Simulation summary

Crystal  Space group  Functional  Remark  Bulk modulus [GPa]
ordered Mg$_{0.5}$Hg$_{0.5}$MnTe$_2$  R3m  MACE-MPA-0 (machine-learned potential)  not the ground state  40
ordered Cd$_{0.25}$Mg$_{0.5}$Zn$_{0.25}$S  P3m1  optPBE-vdW  -  57